Simulation summary

We ran rev-vdW-DF2 with HSE06 band edges on an interstitial Ni atom in Ge (chemical potentials referenced to the elemental phases) (remark: an unsure finite-size correction; a lower state may be missing; not checked against measurements) and found that its formation energy with Fermi level in mid gap is 1.38 eV and its most stable charge with Fermi level in mid gap is 0.00 e. When Gd at the Zn position in GaInO4Zn [R3m, No. 160] (chemical potentials referenced to the elemental phases) is calculated with r²SCAN with HSE06 band edges (remark: the guest's 4f shell is frozen; not checked against measurements), the formation energy with Fermi level in mid gap is -5.07 eV and the most stable charge with Fermi level in mid gap is 1 e. When Ga at the Ti position in rhombohedral BaO3Ti [R3m, No. 160] (chemical potentials referenced to the elemental phases) is calculated with HSE06 hybrid DFT (remark: a hybrid suits this metal reservoir poorly; not checked against measurements), the formation energy with Fermi level in mid gap is 5.12 eV, the most stable charge with Fermi level in mid gap is -1 e, the formation energy with Fermi level at valence band top (charge +1) is 5.88 eV and the formation energy with Fermi level at valence band top (charge -1) is 7.26 eV. We ran rev-vdW-DF2 with HSE06 band edges on substitutional Ni in diamond (C) (chemical potentials referenced to the elemental phases) (remark: not checked against measurements) and found that its formation energy with Fermi level in mid gap is 7.87 eV and its most stable charge with Fermi level in mid gap is 0.00 e. We ran rev-vdW-DF2 with HSE06 band edges on an interstitial K atom in polar orthorhombic HfO2 [Pca2_1, No. 29] (chemical potentials referenced to the elemental phases) (remark: a lower state may be missing; not checked against measurements) and found that its formation energy with Fermi level in mid gap is 5.97 eV and its most stable charge with Fermi level in mid gap is 1 e. We ran r²SCAN with HSE06 band edges on Hf at the Ga position in AsGa (chemical potentials referenced to the elemental phases) (remark: not checked against measurements) and found that its formation energy with Fermi level in mid gap is 0.61 eV and its most stable charge with Fermi level in mid gap is 1 e. When C at the Ce position in ceria (CeO2) (chemical potentials referenced to the elemental phases) is calculated with r²SCAN with HSE06 band edges (remark: not checked against measurements), the formation energy with Fermi level in mid gap is 9.85 eV and the most stable charge with Fermi level in mid gap is 0.00 e. We ran rev-vdW-DF2 with HSE06 band edges on Au at the Cd position in CdTe (chemical potentials referenced to the elemental phases) (remark: not checked against measurements) and found that its formation energy with Fermi level in mid gap is 1.39 eV and its most stable charge with Fermi level in mid gap is -1 e. We ran r²SCAN with HSE06 band edges on Re at the Si position in quartz (O2Si) [P3_221, No. 154] (chemical potentials referenced to the elemental phases) (remark: not checked against measurements) and found that its formation energy with Fermi level in mid gap is 7.76 eV and its most stable charge with Fermi level in mid gap is 0.00 e. When Er at the Si position in N2OSi2 [Cmc2_1, No. 36] (chemical potentials referenced to the elemental phases) is calculated with r²SCAN with HSE06 band edges (remark: not converged with the cell's size; the guest's 4f shell is frozen; not checked against measurements), the formation energy with Fermi level in mid gap is 1.20 eV and the most stable charge with Fermi level in mid gap is -1 e. We ran r²SCAN+rVV10 with HSE06 band edges on Ga at the In position in InSb (chemical potentials referenced to the elemental phases) (remark: an unsure finite-size correction; not checked against measurements) and found that its formation energy with Fermi level in mid gap is 0.10 eV and its most stable charge with Fermi level in mid gap is 0.00 e. When an interstitial Ti atom in AlN (chemical potentials referenced to the elemental phases) is calculated with r²SCAN with HSE06 band edges (remark: a lower state may be missing; not checked against measurements), the formation energy with Fermi level in mid gap is 5.74 eV and the most stable charge with Fermi level in mid gap is 2 e. We ran HSE06 hybrid DFT on Sr at the Ti position in rutile O2Ti [P4_2/mnm, No. 136] (chemical potentials referenced to the elemental phases) (remark: a hybrid suits this metal reservoir poorly; not checked against measurements) and found that its formation energy with Fermi level in mid gap is 5.10 eV, its most stable charge with Fermi level in mid gap is -2 e, its formation energy with Fermi level at valence band top (charge 0) is 7.74 eV, its formation energy with Fermi level at valence band top (charge -1) is 7.99 eV and its formation energy with Fermi level at valence band top (charge -2) is 8.51 eV. When Br on As's site in zinc-blende InAs [F-43m] (with the pure elements as reservoirs) is calculated with HSE06 hybrid DFT (remark: not checked against measurements), the formation energy with Fermi level in mid gap is -0.44 eV, the most stable charge with Fermi level in mid gap is 2 e and the formation energy with Fermi level at valence band top (charge +2) is -0.87 eV. When Co at the Ge position in zincblende GeSi [F-43m, No. 216] (chemical potentials referenced to the elemental phases) is calculated with r²SCAN with HSE06 band edges (remark: not checked against measurements), the formation energy with Fermi level in mid gap is 1.74 eV and the most stable charge with Fermi level in mid gap is 0.00 e. When N at the As position in CuAu-ordered AlAs2Ga (chemically ordered alloy, elemental reservoirs (Δμi = 0 for all species)) is calculated with r²SCAN with HSE06 band edges (remark: not checked against measurements), the formation energy with Fermi level in mid gap is 0.70 eV and the most stable charge with Fermi level in mid gap is 0.00 e. We ran HSE06 hybrid DFT on Cr at the Sb position in alpha-Sb2Te3 (chemical potentials referenced to the elemental phases) (remark: an unsure finite-size correction; a hybrid suits this metal reservoir poorly; not checked against measurements) and found that its formation energy with Fermi level in mid gap is -0.91 eV, its most stable charge with Fermi level in mid gap is -1 e, its formation energy with Fermi level at valence band top (charge 0) is -0.82 eV and its formation energy with Fermi level at valence band top (charge -1) is -0.69 eV. We ran r²SCAN with HSE06 band edges on an interstitial Zn atom in α-quartz GeO2 [P3_121, No. 152] (chemical potentials referenced to the elemental phases) (remark: a lower state may be missing; not checked against measurements) and found that its formation energy with Fermi level in mid gap is -0.97 eV and its most stable charge with Fermi level in mid gap is 2 e. We ran r²SCAN with HSE06 band edges on Au at the Cu position in cuprite Cu2O (chemical potentials referenced to the elemental phases) (remark: not checked against measurements) and found that its formation energy with Fermi level in mid gap is 0.77 eV and its most stable charge with Fermi level in mid gap is 0.00 e. When interstitial O in cristobalite-like GeSe2 [I-42d] (with the pure elements as reservoirs) is calculated with r²SCAN+rVV10 with HSE06 band edges (remark: a lower state may be missing; the guest may have taken a host atom's site; not checked against measurements), the formation energy with Fermi level in mid gap is -0.80 eV and the most stable charge with Fermi level in mid gap is 0.00 e. When an interstitial Mg atom in AlAs4In3 [P-43m, No. 215] (chemically ordered alloy, elemental reservoirs (Δμi = 0 for all species)) is calculated with r²SCAN+rVV10 with HSE06 band edges (remark: a lower state may be missing; not checked against measurements), the formation energy with Fermi level in mid gap is -0.04 eV and the most stable charge with Fermi level in mid gap is 2 e. When S at the O position in monoclinic O2Zr [P2_1/c, No. 14] (4e lattice site, 3 Zr and 1 O in the nearest-neighbour shell, mean separation 2.21 Å, formation energies referenced to the elements in their standard phases) is calculated with HSE06 hybrid DFT (remark: not checked against measurements), the formation energy with Fermi level in mid gap is 4.82 eV, the most stable charge with Fermi level in mid gap is 0.00 e, the formation energy with Fermi level at valence band top (charge +4) is -2.79 eV, the formation energy with Fermi level at valence band top (charge +2) is 0.45 eV, the formation energy with Fermi level at valence band top (charge 0) is 4.82 eV and the formation energy with Fermi level at valence band top (charge -2) is 15.33 eV. We ran r²SCAN with HSE06 band edges on Ti on Ta's site in ferroelectric LiTaO3 [R3c] (with the pure elements as reservoirs) (remark: not checked against measurements) and found that its formation energy with Fermi level in mid gap is 0.86 eV and its most stable charge with Fermi level in mid gap is -1 e. We ran r²SCAN with HSE06 band edges on an interstitial Ta atom in GeSi3 [P-4m2, No. 115] (chemically ordered alloy, elemental reservoirs (Δμi = 0 for all species)) (remark: a lower state may be missing; not checked against measurements) and found that its formation energy with Fermi level in mid gap is 3.10 eV and its most stable charge with Fermi level in mid gap is 1 e. When Rh on C's site in 3C-SiC [F-43m] (with the pure elements as reservoirs) is calculated with HSE06 hybrid DFT (remark: a hybrid suits this metal reservoir poorly; not checked against measurements), the formation energy with Fermi level in mid gap is 2.77 eV, the most stable charge with Fermi level in mid gap is 1 e and the formation energy with Fermi level at valence band top (charge +1) is 1.66 eV. When Co on Mo's site in 3R-MoS2 [R3m] (in the growth that favours it most, with chemical potentials relative to the elements of -0.9 eV for Co and -2.31 eV for Mo) is calculated with r²SCAN+rVV10 with HSE06 band edges (remark: not checked against measurements), the formation energy with Fermi level in mid gap is 2.75 eV. We ran rev-vdW-DF2 with HSE06 band edges on Cu at the Ta position in B-O5Ta2 (chemical potentials referenced to the elemental phases) (remark: not checked against measurements) and found that its formation energy with Fermi level in mid gap is 9.97 eV and its most stable charge with Fermi level in mid gap is -3 e. We ran HSE06 hybrid DFT on H at the O position in tetragonal O3PbTi (Wyckoff site 1b, CN = 1 (Ti), d_avg = 1.76 Å, elemental reservoirs) (remark: not checked against measurements) and found that its formation energy with Fermi level in mid gap is 3.52 eV, its most stable charge with Fermi level in mid gap is 1 e, its formation energy with Fermi level at valence band top (charge +1) is 1.95 eV and its formation energy with Fermi level at valence band top (charge 0) is 4.28 eV. We ran HSE06 hybrid DFT on Mg at the W position in 2H-S2W [P6_3/mmc, No. 194] (chemical potentials referenced to the elemental phases) (remark: a hybrid suits this metal reservoir poorly; not checked against measurements) and found that its formation energy with Fermi level in mid gap is 3.02 eV, its most stable charge with Fermi level in mid gap is -1 e, its formation energy with Fermi level at valence band top (charge 0) is 3.56 eV, its formation energy with Fermi level at valence band top (charge -1) is 3.82 eV and its formation energy with Fermi level at valence band top (charge -2) is 4.77 eV. We ran HSE06 hybrid DFT on Al at the Zn position in ordered inverse spinel O4SnZn2 [P4_122, No. 91] (site 4a, first shell 6 × O at 2.13 Å on average, μi = μi(elemental)) (remark: not checked against measurements) and found that its formation energy with Fermi level in mid gap is -4.77 eV, its most stable charge with Fermi level in mid gap is 1 e and its formation energy with Fermi level at valence band top (charge +1) is -6.44 eV. We ran r²SCAN with HSE06 band edges on an interstitial Mo atom in ferroelectric LiNbO3 (chemical potentials referenced to the elemental phases) (remark: a lower state may be missing; an unsure finite-size correction; the guest may have taken a host atom's site; not checked against measurements) and found that its formation energy with Fermi level in mid gap is -2.92 eV and its most stable charge with Fermi level in mid gap is 6 e. When interstitial Si in alpha-SnO [P4/nmm] (with the pure elements as reservoirs) is calculated with rev-vdW-DF2 with HSE06 band edges (remark: an unsure finite-size correction; a lower state may be missing; not checked against measurements), the formation energy with Fermi level in mid gap is 1.58 eV and the most stable charge with Fermi level in mid gap is 1 e.